Computed values

Calculations on wz-Al₀.₆₇Sc₀.₃₃N:Ca,Hf with 4.17% Ca and 4.17% Hf as percentages of all cation sites (no applied stress, one SQS realization with cell contents Al₂₈Sc₁₆Hf₂Ca₂N₄₈) with PBEsol yield a longitudinal wave velocity along the c axis at constant electric displacement of 7.75 km s⁻¹. Calculations on wz-Al₀.₆₇Sc₀.₃₃N:Mg,Si with 2.08% Mg and 2.08% Si as percentages of all cation sites (no applied stress, one SQS realization with cell contents Al₃₀Sc₁₆SiMgN₄₈) with PBEsol yield a longitudinal wave velocity along the c axis at constant electric displacement of 8.47 km s⁻¹. With r²SCAN, we obtain for wurtzite ZnO doped with 25% Ca on the cation sites ((0001) epitaxial film, -2% biaxial strain, alloy modeled by one Zn₃₆Ca₁₂O₄₈ SQS) (remark: not checked against measurements) a longitudinal wave velocity along the c axis at constant electric displacement of 6.23 km s⁻¹. With LDA, we obtain for wurtzite AlN with Mg on 25% of the cation sites and Hf on 25% of the cation sites, with the dopants filling whole columns along c (stress-free, Al24Mg12Hf12N48 cell) a longitudinal wave velocity along the c axis at constant electric displacement of 6.71 km s⁻¹. With r²SCAN, we obtain for wurtzite ZnO with Y on 12.5% of the cation sites and compensating vacancies on 6.25% of the cation sites (stress-free, one quasi-random Zn39Y6O48 cell) (remark: not checked against measurements) a longitudinal wave velocity along the c axis at constant electric displacement of 6.08 km s⁻¹.